Simulation summary

## C (Fd-3m, no. 227), Se_C at the (111) CTB, charge 0
DFT-r2SCAN results
selenium Bader net charge at the nearest site to the fault plane: 0.98 e
nearest-neighbour distance of Se at the site closest to the fault plane: 1.798 Å
Bader charge of Se far from the fault: 1.03 e
dNN(Se) far from the fault: 1.817 Å
V_rel (far from the fault): 12.9 Å3